DFT results

Task: estimate the r²SCAN+rVV10 result for BiIrSbO7 [P-1].
Answer: net magnetic moment μ 0.00 μB per atom

Task: estimate the r²SCAN+rVV10 result for Y2C3Sb [C2/m].
Answer: net magnetic moment μ 0.00 μB per atom

Task: estimate the r2SCAN result for ScIrSb [F-43m].
Answer: net magnetic moment μ 0.00 μB per atom

Q: What does r2SCAN give for SrCu4O3 [I41/amd]?
A: The net magnetic moment μ is 0.00 μB per atom.

Q: What does r2SCAN give for YVCo3 [I-4m2] (remark: the magnetic order is undecided)?
A: The net magnetic moment μ is 0.46 μB per atom.

Q: What does r2SCAN give for aluminium phosphate [C2/m]?
A: The net magnetic moment μ is 0.00 μB per atom.

Q: What does r2SCAN give for CoFeNb2Te4 [P3m1]?
A: The net magnetic moment μ is 0.00 μB per atom.

Task: estimate the r²SCAN+rVV10 result for Ti2Ni4P3 [Pnma].
Answer: net magnetic moment μ 0.00 μB per atom

Q: What does r2SCAN give for La2NbO5 [Cm]?
A: The net magnetic moment μ is 0.00 μB per atom.

Task: estimate the r2SCAN result for CsMnIrH6 [P312].
Answer: net magnetic moment μ 0.00 μB per atom

Task: estimate the r²SCAN+rVV10 result for BiCuTiO4 [Cmme].
Answer: net magnetic moment μ 0.00 μB per atom

Q: What does r2SCAN give for SrCoMnN2 [C2/m]?
A: The net magnetic moment μ is 0.00 μB per atom.

Task: estimate the r2SCAN result for ZrVZn [P4/nmm].
Answer: net magnetic moment μ 0.00 μB per atom

Q: What does r2SCAN give for MnZr3N5 [P21/m]?
A: The net magnetic moment μ is 0.00 μB per atom.

Q: What does r2SCAN give for TaGaC [Pma2]?
A: The net magnetic moment μ is 0.00 μB per atom.

Q: What does r2SCAN give for W9Si [P4/mbm]?
A: The net magnetic moment μ is 0.00 μB per atom.